DFT results

At the N12-SX level, the (11-20) surface plane of IrKSe2 (R-3m, No. 166) (11.6 Å slab) (remark: doubtful: it includes the strain energy of another functional's geometry) shows a surface energy σ of 0.85 J/m².
At the PBEsol+D3(BJ) level, the (110) surface plane of cadmium telluride (Pnma, No. 62) (7.9 Å slab) (remark: doubtful: it includes the strain energy of another functional's geometry) shows a surface energy σ of 0.45 J/m².